crystal & symmetry & system & theory & remark & result \\
\hline
InGa$_{3}$ScAlN$_{6}$ & R3 & - & DFT-r2SCAN & - & direction-averaged hole mass m$_{h}$ (harmonic mean) 0.573 m₀; excess enthalpy over a mechanical mixture of R3 InGa$_{3}$Al$_{2}$N$_{6}$ and R3 InGa$_{3}$Sc$_{2}$N$_{6}$ -0.822 meV/atom \\
half-Heusler HfPtPb & - & - & DFT-r2SCAN & - & direction-averaged hole mass m$_{h}$ (harmonic mean) 0.247 m₀ \\
MgSb$_{2}$F$_{8}$ & C2/m & two-dimensional structure, number of layers: 1 & rVV10 & - & direction-averaged hole mass m$_{h}$ (harmonic mean) 3.284 m₀ \\
B$_{4}$Si$_{4}$Ge$_{4}$As$_{3}$P & P2 & - & DFT-r2SCAN & doubtful: the gap is so narrow that the bands may be inverted & direction-averaged hole mass m$_{h}$ (harmonic mean) 0.225 m₀ \\
ordered In$_{0.375}$Ga$_{0.125}$Al$_{0.5}$Sb$_{0.875}$As$_{0.125}$ & Pm & - & DFT-r2SCAN & - & direction-averaged hole mass m$_{h}$ (harmonic mean) 0.119 m₀; excess enthalpy over a mechanical mixture of Pm In$_{3}$GaAl$_{4}$Sb$_{8}$ and Pm In$_{3}$GaAl$_{4}$As$_{8}$ 5.983 meV/atom \\
double perovskite MgLa$_{2}$PtO$_{6}$ & - & - & DFT (LDA) & - & direction-averaged hole mass m$_{h}$ (harmonic mean) 1.945 m₀ \\
RbSr$_{2}$TaO$_{5}$ & Immm & - & DFT-PBEsol & doubtful & direction-averaged hole mass m$_{h}$ (harmonic mean) 2.567 m₀ \\
ordered Sn$_{0.2}$Ge$_{0.4}$Si$_{0.4}$ & C2/m & - & DFT-r2SCAN & - & direction-averaged hole mass m$_{h}$ (harmonic mean) 0.115 m₀ \\
SnGeSb4Te8 & C2/m & - & DFT-r2SCAN & - & direction-averaged hole mass m$_{h}$ (harmonic mean) 0.083 m₀ \\
ScAlTa$_{2}$O$_{8}$ & Cmmm & - & r2SCAN+rVV10 & - & direction-averaged hole mass m$_{h}$ (harmonic mean) 1.923 m₀ \\
HfSe$_{2}$I$_{2}$ & P$\bar{1}$ & - & GLLB-SC & - & direction-averaged hole mass m$_{h}$ (harmonic mean) 1.227 m₀ \\
LaScO$_{3}$ & P$\bar{6}$m2 & - & DFT (LDA) & - & direction-averaged hole mass m$_{h}$ (harmonic mean) 1.490 m₀ \\
Rb$_{4}$AuBr$_{2}$Cl & P2/m & - & DFT-r2SCAN & doubtful & direction-averaged hole mass m$_{h}$ (harmonic mean) 2.358 m₀ \\
Ca$_{2}$CrNbO$_{6}$ & P2$_{1}$/c & - & DFT-r2SCAN & not the ground state; doubtful & direction-averaged hole mass m$_{h}$ (harmonic mean) 4.072 m₀ \\
MgGa$_{2}$Te$_{4}$ & I$\bar{4}$2m & - & OFR2 & doubtful & direction-averaged hole mass m$_{h}$ (harmonic mean) 0.298 m₀ \\
BaScCuTe$_{3}$ & P2$_{1}$/m & - & mBEEF & - & direction-averaged hole mass m$_{h}$ (harmonic mean) 0.498 m₀ \\